First-principles data

crystal	symmetry	case	theory	remark	result
diamond-cubic Ge	Fd-3m	H on Ge's site, charge -3, H relaxed off the site, like an interstitial beside a vacancy, no free-carrier scattering, 1e20 defects/cm³	PBEsol (partly with r²SCAN force constants) + T-matrix and Boltzmann transport	the same calculation in r2SCAN missed its lab check on dopants that give free carriers; rough, as its electronic state depends on the k-points; the host's gap nearly or wholly closes in this functional; rough, as an atom is too loosely held to be harmonic; sensitive to a small gap between the defect's levels	phonon thermal conductivity kph at 300 K for a Casimir length of 20 nm 4.44 W/mK; phonon thermal conductivity kph at 300 K for a Casimir length of 100 nm 6.52 W/mK; phonon thermal conductivity kph at 300 K for a Casimir length of 1000 nm 8.33 W/mK
Mo(NH₂)F₃* + H* → Mo(NH₂)F₂* + HF* on the Mo/N-terminated β-Mo₂N(001) surface	-	-	harmonic transition-state theory on r²SCAN+rVV10//rev-vdW-DF2	the same calculation in rev-vdW-DF2 missed its lab check on barriers	300 °C reverse rate constant per site at unit coverages, log10(k/s⁻¹) 10.1
the reaction CH3N(C)CH3* → N(CH3)2* + C* on Al/Ni-terminated NiAl(110)	-	-	optB88-vdW//rev-vdW-DF2	the same calculation in rev-vdW-DF2 missed its lab check	Ea from the adsorbed reactant 0.82 eV
amorphous In-Ga-Zn oxide (In:Ga:Zn = 5:1:6)	-	12 O atoms (those within 4 Å of the defect) at an O vacancy holding one H (charge -1; as H on metal; the missing O was bonded to 1 In, 1 Ga and 2 Zn; nearest metals Zn at 1.9 Å, Ga at 1.9 Å, In at 2.2 Å, Zn at 2.3 Å and Zn at 3.4 Å)	r2SCAN	not checked against measurements; a learned potential made the glass; it may ionize in a larger cell; metals trap two of the electrons, and in HSE06 such forms are almost never as stable as charge +1; without the cell's charged background, about 0.2 eV higher per unit of positive charge	site-averaged initial-state O 1s CLBE shift relative to the same sites without the defect -0.05 eV
wurtzite CdSe	-	Nᵢ	r²SCAN+rVV10 with HSE06 band edges	a lower state may be missing; a charge may not be stable	minimum stable charge state -1 e
the gas-phase ligand exchange Rh(CH2CHCH2)3 + AlI3 → Rh(CH2CHCH2)2I + Al(CH2CHCH2)I2	-	-	transition-state theory with Eckart tunneling on ωB97M-V//ωB97X-D3(BJ)	not checked against measurements; overstated, as the saddle lies below the reactants	log₁₀ of the rate coefficient in cm³ molecule⁻¹ s⁻¹ at 100 °C in the high-pressure limit -13.4; log₁₀ of the rate coefficient in cm³ molecule⁻¹ s⁻¹ at 200 °C in the high-pressure limit -12.4; log₁₀ of the rate coefficient in cm³ molecule⁻¹ s⁻¹ at 300 °C in the high-pressure limit -12.7; log₁₀ of the rate coefficient in cm³ molecule⁻¹ s⁻¹ at 400 °C in the high-pressure limit -13.3
Li1 Ru1 Sn4	I4/mcm, No. 140	at the r2SCAN equilibrium geometry	HSE06	-	ρλ along the a axis at constant λ 28.6 ×10⁻¹⁶ Ω m²; resistivity–mean free path product for transport along c, constant-λ approximation 13.4 ×10⁻¹⁶ Ω m²; product of bulk resistivity and electron mean free path ρ0λ (constant λ, conductivity averaged over directions) 20.8 ×10⁻¹⁶ Ω m²
bare Cu(100) substrate	-	ordered monolayer of the thiol C10H5F17S (R-SH → RS* + ½ H2, R = 1H,1H,2H,2H-perfluorodecyl), surface density 3.16 molecules per nm², 1 in each cell	rev-vdW-DF2	this kind of calculation missed its lab check; without the metal adatoms that real thiolates bind	monolayer thickness (top atom of the uncoated surface to top atom of the molecules, excluding H) 12.6 Å
reactant complex of the gas-phase addition Ta((CH3)3CN)(N(CH3)2)3 + N2H4 → Ta((CH3)3CNH)(N(CH3)2)3(NH2NH)	-	S = 0	ωB97M-V//ωB97X-D3(BJ)	not checked against measurements	H_rel (298 K, separated reactants as zero) -41.8 kJ mol⁻¹
InGaZnO4	P2/m	Rh on Ga's site, with its cations ordered, net spin 1 μB at charge +1 and 2 μB at charge 0	r2SCAN	-	generalized coordinate change ΔQ, charge states +1/0 2.71 amu^½ Å; maximum ionic displacement between the +1 and 0 charge states 0.25 Å
Ca/W co-substituted Pca2₁ Hf₀.₅Zr₀.₅O₂ (Ca on 6.25% of cation sites, W on 6.25% of cation sites)	-	fully relaxed, single Hf₁₄Zr₁₄Ca₂W₂O₆₄ SQS	r²SCAN+rVV10	not checked against measurements	unit-cell dimension a 5.253 Å; lattice constant b 5.047 Å; unit-cell edge c 5.074 Å
bare TiN(100)	-	N atom (in C4H12NSi; bonded to 2 C and Si, and to Ti of the surface) of the adsorbed product of the step SiMe2(NMe2)2 → SiMe2(NMe2)* + NMe2*, coverage 0.86 per nm²	r²SCAN ΔSCF on r²SCAN+rVV10 geometries	its lab check passed, but had no case like this; the product may have lower forms; the hole is probably overscreened in this small cell	N 1s core-electron binding energy (CEBE) from EF on a scale anchored to one measured line 399.51 eV; binding energy offset of the nitrogen 1s photoemission peak from the substrate's own peak 2.29 eV; core-hole screening contribution to the N 1s BE shift relative to the substrate signal 1.49 eV
hydroxylated α-cristobalite SiO₂(101) (single silanols, 4.9 OH/nm²)	-	surface O atom (bonded to Si, and to Hf of the adsorbate; 0.4 Å below the adsorbate-free surface's top heavy atom) beside the adsorbed product of the step O-Hf(OEt)3* + H2O → O-Hf(OH)(OEt)2* + EtOH (earlier: Hf(OEt)4 monomer binds at O-H and loses OEt as EtOH), surface coverage 0.61 nm⁻²	HSE06 ΔSCF on r²SCAN+rVV10 geometries	its lab check passed, but had no case like this; the product may have lower forms	O 1s XPS peak position on a binding-energy scale zeroed at the adsorbate-free surface's vacuum level and calibrated with one measured line 536.94 eV; binding energy offset of the oxygen 1s photoemission peak from the substrate's own peak -1.01 eV
the gas-phase reaction Hf(CH3)2Cp2 + SiH3OH → Hf(OSiH3)(CH3)2Cp + CpH	-	second reactant: a molecular model of a lone silanol, in its smallest model; surface modeled: silica	transition-state theory with Eckart tunneling on r²SCAN-D4//ωB97X-D3(BJ)	not checked against measurements; part of the path wasn't followed, so the barrier may be higher	log₁₀ of the rate coefficient in cm³ molecule⁻¹ s⁻¹ at 100 °C in the high-pressure limit -22.0; log₁₀ of the rate coefficient in cm³ molecule⁻¹ s⁻¹ at 200 °C in the high-pressure limit -20.6; log₁₀ of the rate coefficient in cm³ molecule⁻¹ s⁻¹ at 300 °C in the high-pressure limit -19.6; log₁₀ of the rate coefficient in cm³ molecule⁻¹ s⁻¹ at 400 °C in the high-pressure limit -18.9
As1 In1	F4̄3m, No. 216	stretched along [100], otherwise unconstrained	r2SCAN	-	transverse strain along [010] at 30% tensile strain -7.1 %; transverse strain along [010] at 32.5% tensile strain -7.8 %; transverse strain along [010] at 35% tensile strain -8.6 %; transverse strain along [010] at 37.5% tensile strain -10.1 %
initially bare HfO₂(1̄11) (monoclinic phase) + 3.1 HCl/nm² adsorbed	-	periodic surface cell, 1.31 nm² in area	HSE06//r²SCAN+rVV10	a rebuilt layer, which a real surface needn't reach	valence band maximum of the slab relative to vacuum -8.07 eV; LUMO level of the slab relative to vacuum -2.71 eV